DFT results

(Nd, Al) co-substituted perovskite BaTiO3 (2 Nd on Ba sites and 2 Al on Ti sites per 8 formula units) (monoclinic Cm, one special quasirandom structure, stress-free, pseudocubic axes a ≤ b ≤ c) was studied in PBEsol on r2SCAN+rVV10 geometries (remark: not checked against measurements), where its avg. Ti Born effective charge (BEC, aa component) equals 6.88 e, its ⟨Z*_bb⟩ of Ti equals 6.28 e, its avg. Ti Born effective charge (BEC, cc component) equals 6.28 e, its avg. Al Born effective charge (BEC, aa component) equals 3.08 e, its ⟨Z*_bb⟩ of Al equals 3.94 e and its avg. Al Born effective charge (BEC, cc component) equals 3.94 e. Within PBEsol on r2SCAN+rVV10 geometries, Mg/Sb co-substituted rutile TiO2 (2 Mg and 4 Sb per 12 f.u., each replacing one Ti) (lowest arrangement found, stress-free, space group Pmmn, the ideal rutile cell's axes a ≤ b) (remark: not checked against measurements) is found to have an avg. Ti Born effective charge (BEC, aa component) of 5.28 e, a ⟨Z*_bb⟩ of Ti of 5.28 e, an avg. Ti Born effective charge (BEC, cc component) of 6.04 e, an avg. Sb Born effective charge (BEC, aa component) of 5.46 e, a ⟨Z*_bb⟩ of Sb of 5.46 e and an avg. Sb Born effective charge (BEC, cc component) of 5.06 e.